Computed values

We ran r²SCAN ΔSCF on a complex of a Si substitutional on Ga and the H interstitial in GaP (charge 0, atom: P with 1 Si at 2.28 Å and 3 Ga at 2.37 to 2.38 Å, 2.3 Å from the defect) (remark: such values missed their lab check, which had only other elements; one k-point can split like atoms by about 0.3 eV) and found that its P 2p binding energy shift with respect to the pristine bulk is 0.14 eV, its initial-state P 2p binding-energy shift with respect to the pristine crystal is 0.15 eV and its final-state contribution to the P 2p core-level shift relative to the perfect crystal is -0.01 eV.
When a complex of a Be substitutional on In and antisite P on the In sublattice in InP (charge -1, atom: P with 4 P at 2.29 to 2.85 Å, part of the defect) is calculated with r²SCAN ΔSCF (remark: such values missed their lab check, which had only other elements; one k-point can split like atoms by about 0.3 eV), the P 2p binding energy shift with respect to the pristine bulk is 1.35 eV, the initial-state P 2p binding-energy shift with respect to the pristine crystal is 1.15 eV and the final-state contribution to the P 2p core-level shift relative to the perfect crystal is 0.20 eV.